crystal, case, theory, remark, smallest-magnitude principal value of the ⁶⁹Ga hyperfine tensor [MHz], intermediate-magnitude principal value of the ⁶⁹Ga hyperfine tensor [MHz], ⁶⁹Ga principal hyperfine coupling constant (largest in magnitude) [MHz]
GaN, "Tc at the Ga position, charge +2, spin 1, about C3v symmetry, nucleus: Ga with 4 N at 1.94 to 1.96 Å, 5.53 Å from the atom with the most spin, mean of 3 alike", HSE06, the isotropic part lacks core polarization, 0.75, 0.76, 1.18